Computed values

| Compound | Symmetry | Case | Functional | Remark | Result |
|---|---|---|---|---|---|
| indium monoarsenide (InAs) | F-43m, #216 | mode I cleavage on (111), cut between atomic planes 2.65 Å apart, with In outermost on one side and As on the other | PBEsol on rescaled r2SCAN geometries | not checked against measurements; may depend on the slab's thickness | rigid W_sep (both faces together, unrelaxed) 2.13 J m-2 |
| zinc telluride (ZnTe) | F-43m, #216 | mode I cleavage on (100), cut between atomic planes 1.53 Å apart, with Zn outermost on one side and Te on the other | r2SCAN+rVV10 on r2SCAN geometries | not checked against measurements; may depend on the slab's thickness | rigid W_sep (both faces together, unrelaxed) 2.98 J m-2 |
| lithium metaniobate (LiNbO3) | R3c, #161 | mode I cleavage on (10-11), LiNbO3-type structure, a corrugated cut whose sides interlock by 0.60 Å, with O outermost on both sides | r2SCAN+rVV10 on r2SCAN geometries | not checked against measurements; may depend on the slab's thickness; this cut was chosen for its relaxed work, and a flat one may break fewer bonds | rigid W_sep (both faces together, unrelaxed) 5.07 J m-2 |
| Ti2AlC | P63/mmc, #194 | mode I cleavage on (10-10), MAX-phase structure, a corrugated cut whose sides interlock by 0.88 Å, with Al outermost on both sides | r2SCAN+rVV10 on r2SCAN geometries | not checked against measurements; r2SCAN probably overstates the clean faces' magnetism; this cut was chosen for its relaxed work, and a flat one may break fewer bonds | rigid W_sep (both faces together, unrelaxed) 4.87 J m-2; maximum traction under rigid separation (estimated at the r2SCAN peak-traction opening) 32.0 GPa |
| Ti2AlN | P63/mmc, #194 | mode I cleavage on (10-10), MAX-phase structure, a corrugated cut whose sides interlock by 0.86 Å, with Al outermost on both sides | DFT-r2SCAN | not checked against measurements; this cut was chosen for its relaxed work, and a flat one may break fewer bonds | rigid W_sep (both faces together, unrelaxed) 4.04 J m-2; ideal cleavage strength (rigid separation) 30.3 GPa; opening δ at σ_max 0.5 Å; rigid separation energy per cut bond 0.85 eV |
| carbon (C) | Fd-3m, #227 | mode I cleavage on (310), a cut that shares one atomic plane's atoms between the two sides | r2SCAN+rVV10 on r2SCAN geometries | not checked against measurements; this cut was chosen for its relaxed work, and a flat one may break fewer bonds | rigid W_sep (both faces together, unrelaxed) 17.70 J m-2; maximum traction under rigid separation (estimated at the r2SCAN peak-traction opening) 192.3 GPa |
| TaP | I41md | cleavage on the (001) plane, NbAs-type structure, cut between atomic planes 1.90 Å apart, with Ta outermost on one side and P on the other | PBEsol on rescaled r2SCAN geometries | not checked against measurements; may be of another magnetic state | rigid W_sep (both faces together, unrelaxed) 5.57 J m-2; maximum traction under rigid separation (estimated at the r2SCAN peak-traction opening) 40.0 GPa |